Simulation summary

1. C9H10BF3N3P (No. 4): r²SCAN+rVV10 distance between the nearest carbon and hydrogen atoms 1.08 Å, N–N nearest-neighbor distance 1.30 Å, distance between the nearest carbon and nitrogen atoms 1.35 Å, C–C nearest-neighbor distance 1.39 Å, distance between the nearest boron and fluorine atoms 1.40 Å, distance between the nearest phosphorus and nitrogen atoms 1.71 Å
2. La4S3Sn (No. 139): r²SCAN+rVV10 worst-axis ρ_0λ 27.0 ×10⁻¹⁶ Ω m²